Q: What does r2SCAN+rVV10 give for MoCl5 adsorbed on a full inhibitor layer of acetic acid (bound by AcOH → C2H3O* + O* + ½ H2; 3.9 per nm²), less one molecule per cell, on clean (110) surface of molybdenum (1.54 nm² cell) (remark: not checked against measurements)?
A: The energy of molecular adsorption, with negative values meaning bound is -4.06 eV.

Task: estimate the scalar-relativistic MP2 result for the O–Pd pair (neutral atoms, isolated) (lowest electronic state found, relative to the separate atoms) (remark: not checked against measurements).
Answer: potential energy of interaction with the atoms 0.3 Å apart 2834.2 eV, potential energy of interaction with the atoms 0.35 Å apart 1932.8 eV, potential energy of interaction with the atoms 0.4 Å apart 1373.9 eV, potential energy of interaction with the atoms 0.45 Å apart 1005.2 eV, potential energy of interaction with the atoms 0.5 Å apart 740.8 eV and potential energy of interaction with the atoms 0.6 Å apart 399.0 eV

Task: estimate the r2SCAN ΔSCF result for a germanium atom occupying a silicon lattice site neighboring an oxygen atom occupying a nitrogen lattice site (GeSi–ON) in β-Si₃N₄ (P6₃/m) (charge -1, on the N site with 3 Si at 1.73 Å, atom: Si with 1 O at 1.63 Å and 3 N at 1.73 to 1.74 Å, 1.6 Å from the defect) (remark: such values missed their lab check; the frozen core may make Si's shifts 10 to 20% too large).
Answer: Si 2p core-level shift (CLS) referenced to the ideal bulk crystal -0.10 eV, initial-state term of ΔE_B(Si 2p) (defective minus perfect crystal) -0.22 eV and screening contribution to the Si 2p binding-energy shift with respect to the pristine crystal 0.12 eV

Task: estimate the HSE06 ΔSCF on r2SCAN+rVV10 geometries result for a C atom (in C6H14NSi; bonded to 3 H and Si; one of 2 alike) of the adsorbed product of the step O-H* + SiMe3(NC4H8) → O-SiMe2(NC4H8)* + CH4 on α-cristobalite SiO2(101) with 4.9 single silanols per nm² (coverage 0.61 per nm²) (remark: not checked against measurements; the product may have lower forms).
Answer: core-level C 1s binding-energy shift (relative to C bonded to 3 H and Si in gaseous SiMe3(NC4H8)) 0.32 eV